According to r2SCAN+D3(BJ), TiTaTe [P4/nmm, no. 129] has a density of states N(E) averaged over approximately EF ± 0.4 eV of 0.633 states/eV per atom.
According to HISS, Ga substituting for Al (3-fold site) in BaSr4InAl5 [P-6m2] (1 in 20) has a density of states N(E) averaged over approximately EF ± 0.4 eV of 0.490 states/eV per atom.
According to DFT-HSE06, TiRhPdCu [Pmmm, no. 47] has a density of states N(E) averaged over approximately EF ± 0.4 eV of 0.236 states/eV per atom.
According to OFR2, the S_N defect (site 3 of 3) in Nb₂Mo₃N₅ [P6̄m2, no. 187] (1 in 20) has a density of states N(E) averaged over approximately EF ± 0.4 eV of 0.423 states/eV per atom.
At the DFT-PBEsol level, Co₄NiCu₂ [C2/m, no. 12] shows a density of states N(E) averaged over approximately EF ± 0.4 eV of 0.979 states/eV per atom, a spin polarization P close to the Fermi level of -63.02 %, a largest on-site spin moment of 1.630 Bohr magnetons and an enthalpy of mixing ΔH_mix from the C2/m end members Co₅Cu₂ and Ni₅Cu₂ of 4.432 meV/atom.
According to MN12-SX, the Pb_Sb defect in CdSb₂ [P3̄m1, no. 164] (1 in 18) has a density of states N(E) averaged over approximately EF ± 0.4 eV of 0.364 states/eV per atom.
At the optPBE-vdW level, Hf3MnN [Cmcm] shows a density of states N(E) averaged over approximately EF ± 0.4 eV of 0.859 states/eV per atom.
At the DFT (LDA) level, a neutral W vacancy (site 2 of 2) in TiNbW2N4 [Pmm2] (32-atom cell) shows a density of states N(E) averaged over approximately EF ± 0.4 eV of 0.264 states/eV per atom.
According to HSE06+D3(BJ), a substitutional vanadium impurity at the tantalum site (site 1 of 3) in 4H(a)-TaSe₂ (1 in 12) (remark: doubtful: the cells may be in different spin or electronic states, so their differences needn't come from the stated change) has a density of states N(E) averaged over approximately EF ± 0.4 eV of 0.203 states/eV per atom, a spin polarization P close to the Fermi level of -51.07 % and a net μ_spin per cell of 11.2 Bohr magnetons.
At the optB88-vdW level, cubic Laves phase YbFe2 [Fd-3m] (remark: 4f moments left out) shows a density of states N(E) averaged over approximately EF ± 0.4 eV of 1.326 states/eV per atom, a spin polarization P close to the Fermi level of -41.59 % and a largest on-site spin moment of 1.972 Bohr magnetons.
At the DFT (LDA) level, the Nb_Ti defect in Cu3Au-type TiIr₃ (1 in 8) shows a density of states N(E) averaged over approximately EF ± 0.4 eV of 0.685 states/eV per atom.
According to DFT-PBEsol, the V_Mg⁰ defect (site 3 of 3) in Mg₃YPd₄ [P4/mmm, no. 123] (32-atom cell) has a density of states N(E) averaged over approximately EF ± 0.4 eV of 0.408 states/eV per atom.
At the DFT-HSE06 level, Ti₂Nb₄N₃ [Cm, no. 8] shows a density of states N(E) averaged over approximately EF ± 0.4 eV of 0.285 states/eV per atom.
At the DFT-HSE06 level, Cu substituting for Zn (next to 4 Al and 8 Zn) in Zn3Al [P4/mmm] (1 in 24) shows a density of states N(E) averaged over approximately EF ± 0.4 eV of 0.263 states/eV per atom.
At the DFT-HSE06 level, RbFe₂Te₃ [C222₁, no. 20] (remark: doubtful: the cells may differ in a second way, such as a distortion that only some of them made, so their differences needn't come from the stated change) shows a density of states N(E) averaged over approximately EF ± 0.4 eV of 0.129 states/eV per atom.
According to DFT (LDA), the V_In⁰ defect (site 2 of 2) in CaIn₆Sn [P4/mmm, no. 123] (32-atom cell) has a density of states N(E) averaged over approximately EF ± 0.4 eV of 0.457 states/eV per atom.
According to DFT-r2SCAN, the Cd_Sr defect in infinite-layer SrCuO₂ [P4/mmm, no. 123] (1 in 8) has a density of states N(E) averaged over approximately EF ± 0.4 eV of 0.176 states/eV per atom.
At the BEEF-vdW level, BaCuZn₂ [R3̄m, no. 166] shows a density of states N(E) averaged over approximately EF ± 0.4 eV of 0.659 states/eV per atom.
At the TM level, Mg₃ZrPt₂ [Pmc2₁, no. 26] shows a density of states N(E) averaged over approximately EF ± 0.4 eV of 0.515 states/eV per atom.
According to DFT-HSE06, Mn substituting for Hf in HfPt3Pd4 [C2/m] (1 in 4) has a density of states N(E) averaged over approximately EF ± 0.4 eV of 0.576 states/eV per atom, a spin polarization P close to the Fermi level of -11.94 %, a net μ_spin per cell of 6.605 Bohr magnetons and a largest on-site spin moment of 4.452 Bohr magnetons.
At the DFT-r2SCAN level, the Au_Si defect in BaSi₂ [P6/mmm, no. 191] (4.17% Au) (remark: doubtful: the cells may differ in a second way, such as a distortion that only some of them made, so their differences needn't come from the stated change) shows a density of states N(E) averaged over approximately EF ± 0.4 eV of 0.444 states/eV per atom.
At the optB88-vdW level, the La_Y defect in YZn₂Ga₂ [I4/mmm, no. 139] (11.1% La) (remark: doubtful: differences from other cells or methods may come from unequal k-meshes, smearings or other settings) shows a density of states N(E) averaged over approximately EF ± 0.4 eV of 0.279 states/eV per atom.
According to BEEF-vdW, the As_Bi⁰ defect in Rh₂AsBi [P2₁/c, no. 14] (32-atom cell) has a density of states N(E) averaged over approximately EF ± 0.4 eV of 0.558 states/eV per atom.
At the DFT-r2SCAN level, the Sb_Si defect (next to 4 Mo, 3 Si and 3 Ti) in Ti₄Mo₂Si₅ [C2/c, no. 15] (1 in 20) shows a density of states N(E) averaged over approximately EF ± 0.4 eV of 0.470 states/eV per atom.